formula  space group  method  result
C22H40N2O4  P-1  HSE06  calculated direct gap Eg^dir 4.79 eV; calculated Eg^SOC 4.78 eV
Co2NbIn  Fm-3m  r²SCAN  real part of the dielectric function at 633 nm 26; optical dielectric constant (imaginary part, 633 nm) 44
HfTi2Ni9  P4/mmm  r²SCAN  Im ε_inter at ħω = 0.5 eV 5.9; Im ε_inter at ħω = 0.75 eV 6.9; Im ε_inter at ħω = 1 eV 19; Im ε_inter at ħω = 1.25 eV 38; Im ε_inter at ħω = 1.5 eV 48; Im ε_inter at ħω = 2 eV 52
calcium palladium silicide (Ca2Pd21Si6)  #225  r²SCAN  formation energy per atom -0.67 eV/atom